HSE06 predicts that interstitial Ti in HfZrO4 (Cmmm) (remark: a lower state may be missing; less sure for a partly filled d or f shell; a charge may not be stable; the host's gap may be too narrow; this method missed its lab check) has a charge-state transition level (+/0) referenced to the VBM of 4.94 eV, a donor ionization energy (+/0) of 0.37 eV, an acceptor ionization energy (0/-) of 5.01 eV and a charge-state transition level (0/-) under the CBM of 0.31 eV.

DD-r2SCAN gives carbon substituting for nitrogen (C_N) in wurtzite aluminum nitride (P63mc, #186) (μ_tot(q = +4) = 1 μB, μ_tot(q = +3) = 0 μB) (remark: it has rearranged away from the named sites; one charge is never the lowest (negative U); a lower electronic state was found; an unsure charge correction) a charge-state transition level (4+/3+) referenced to the VBM of 1.00 eV and a charge-state transition level (4+/3+) under the CBM of 5.65 eV.

HSE06 gives Cu on Al's site in rhombohedral LaAlO3 (R-3c) (in its lowest form at each charge) (remark: not checked against measurements) an acceptor ionization energy (0/-) of 1.96 eV.

HSE06 gives bromine substituting for carbon (Br_C) in 4H-silicon carbide (lattice site of multiplicity 2 and Wyckoff letter b, bonded to 4 Si, bond lengths averaging 1.88 Å) (remark: the host's gap may be too narrow) a charge-state transition level (3+/2+) referenced to the VBM of 1.79 eV, a charge-state transition level (3+/2+) under the CBM of 1.35 eV, an acceptor ionization energy (0/-) of 2.76 eV and a charge-state transition level (0/-) under the CBM of 0.38 eV.

r2SCAN+rVV10+SOC predicts that In_Se in free-standing monolayer 2H-WSe2 (remark: such values missed their lab check) has a charge-state transition level (+/0) referenced to the VBM of 0.21 eV, a donor ionization energy (+/0) of 1.21 eV, a Fermi-level position of the +1/0 charge-state transition, with the vacuum level as zero of -4.88 eV, an acceptor ionization energy (0/-) of 1.18 eV, a charge-state transition level (0/-) under the CBM of 0.23 eV and a Fermi-level position of the 0/-1 charge-state transition, with the vacuum level as zero of -3.91 eV.

HSE06 predicts that O at an interstitial site in amorphous In-Ga-Zn oxide (In:Ga:Zn = 1:1:4 at. ratio) (at a site where it rests at charge 0 as a peroxide ion, with O bonded to Zn at 1.94 Å, Zn at 1.94 Å, In at 2.54 Å, and O bonded to In at 2.12 Å, Zn at 2.21 Å) (remark: a learned potential made the glass; not checked against measurements, and a related check on crystals missed; one site in one model) has a charge-state transition level (0/2-) referenced to the VBM of 1.35 eV.

HSE06 predicts that a germanium interstitial (Ge_i) in zinc-blende SiGe (ordered alloy, total magnetic moment 0 μB for q = +2 and 1 μB for q = +1) (remark: one charge is never the lowest (negative U)) has a charge-state transition level (2+/+) referenced to the VBM of 0.81 eV and a charge-state transition level (2+/+) under the CBM of 0.28 eV.

G0W0@r2SCAN + r2SCAN relaxation energies predicts that an interstitial hydrogen atom (H_i) in ScAl7N8 (Cm, #8) (atomically ordered alloy) (remark: a lower state may be missing; the host's gap may be too narrow; a doubtful quasiparticle; not converged with the cell's size; not checked against measurements) has a charge-state transition level (+/-) referenced to the VBM of 3.58 eV.